Simulation summary

Calculations on Mn₂B in I4/mcm (-1% equibiaxial strain in (100)) with HSE06 yield a lowest optical phonon at the zone centre (negative if imaginary) of 54.80 cm⁻¹.
With PBEsol, we obtain for LaCuAl in P-62m a lowest optical phonon at the zone centre (negative if imaginary) of 78.64 cm⁻¹, a resistivity from phonons at 300 K (in the basal plane) of 148.7 μΩ cm, a resistivity from phonons at 300 K (along c) of 54.80 μΩ cm, an electron-phonon coupling constant λ of 0.565 and an electrons' mean free path at 300 K of 3.327 nm.
Calculations on Cu2ZnSiS2Se2 in C2 with r2SCAN yield a lowest optical phonon at the zone centre (negative if imaginary) of 72.94 cm⁻¹.
Calculations on fluorite-type PtAl₂ (ε_[111] = +1.2%, uniaxial) with MEAM (force field) yield a lowest optical phonon at the zone centre (negative if imaginary) of 325.9 cm⁻¹.
With PET-OMAD-S (machine-learned potential), we obtain for TaRh₂ in Cmmm (-0.8% equibiaxial strain in (001)) a lowest optical phonon at the zone centre (negative if imaginary) of 89.30 cm⁻¹.
With PET-OMAD-S (machine-learned potential), we obtain for La₄Mg₃Ga in R-3m (3 GPa) a lowest optical phonon at the zone centre (negative if imaginary) of 53.46 cm⁻¹.
Calculations on In₂Al₂PSb₂As in C2 with PET-OMAD-S (machine-learned potential) yield a lowest optical phonon at the zone centre (negative if imaginary) of 53.48 cm⁻¹.
With PBEsol, we obtain for W₂B₃ in Imm2 a lowest optical phonon at the zone centre (negative if imaginary) of 146.4 cm⁻¹.
With HSE06, we obtain for Pd₂FeAu in P4/mmm (remark: doubtful: it relaxed to a cell whose proportions differ from the given one's by over 8%) a lowest optical phonon at the zone centre (negative if imaginary) of 90.83 cm⁻¹.
Calculations on Ag₂CdVS₂Te₂ in Fmm2 with PBEsol yield a lowest optical phonon at the zone centre (negative if imaginary) of 32.46 cm⁻¹.
With HSE06, we obtain for Ni4GaGe3 in Im-3m a lowest optical phonon at the zone centre (negative if imaginary) of 61.53 cm⁻¹.
With PBEsol, we obtain for Cs₂TeCl₄I₂ in I4/m a lowest optical phonon at the zone centre (negative if imaginary) of 11.65 cm⁻¹, a mean electronic relative permittivity of 4.357, a long-wavelength refractive index (mean over directions) of 2.087 and a birefringence (extraordinary less ordinary index) of 0.341.